cubic Hf₂KLaO₆ (space group Fm3̄m, #225) / LDA+U (remark: doubtful) / directional harmonic mean hole mass ⟨1/m_h*⟩⁻¹: 1.357 m0
monoclinic HfO₉Pb₃SnZr (space group Pm, #6), uniaxial [100] strain of -0.5% / DFT-PBEsol / directional harmonic mean hole mass ⟨1/m_h*⟩⁻¹: 0.762 m0 / ΔE vs. the undeformed cell: 0.226 meV per atom / uniaxial stress σ (positive in tension): -0.797 GPa
cubic potassium hexafluoromanganate(IV), fixed Rb₂MnF₆ cell / DFT-r2SCAN (remark: doubtful) / directional harmonic mean hole mass ⟨1/m_h*⟩⁻¹: 8.350 m0
rhombohedral BGa₃P₄ (space group R3m, #160) / DFT-PBEsol / directional harmonic mean hole mass ⟨1/m_h*⟩⁻¹: 0.230 m0
cubic Cl₆K₃P (space group Fm3̄m, #225) / DFT-PBEsol / directional harmonic mean hole mass ⟨1/m_h*⟩⁻¹: 1.355 m0
Mg2PbSe2S (space group Cmc21) / optB88-vdW / directional harmonic mean hole mass ⟨1/m_h*⟩⁻¹: 1.118 m0
GeSc2SeTe3 (space group Imm2) / DFT-PBE / directional harmonic mean hole mass ⟨1/m_h*⟩⁻¹: 0.458 m0
monoclinic ordered Sn₀.₇₅Ge₀.₂₅O₂ (space group C2/m, #12), biaxial ε_∥ = +4.5%, (010) plane / DFT (LDA) / directional harmonic mean hole mass ⟨1/m_h*⟩⁻¹: 1.642 m0